Simulation summary

Crystal & Symmetry & Case & Method & Remark & Result \\
\hline
zinc blende GaAs & F$\bar{4}$3m, cubic & tantalum-on-gallium substitution, charge +1, spin 1/2, about D2d symmetry, nucleus: As with 3 Ga at 2.48 to 2.50 Å and 1 Ta at 2.50 Å, 2.5 Å from the atom with the most spin, mean of 4 alike & HSE06 & the isotropic part lacks core polarization; in a test radical the isotropic part was over 25% off the all-electron value & ⁷⁵As isotropic hyperfine coupling constant a$_{iso}$ -45.4 MHz; ⁷⁵As dipolar hyperfine coupling A$_{dip}$ (A∥ = A$_{iso}$ + 2A_dip) -3.69 MHz \\
CCCHC(CF$_{2}$)O* → CCCHC(CF)O* + F* on θ-CuAl$_{2}$(101) (Al/Cu-terminated) & - & - & rev-vdW-DF2 & not checked against measurements & ΔE$_{r}$ (each adsorbed species calculated separately) -1.53 eV \\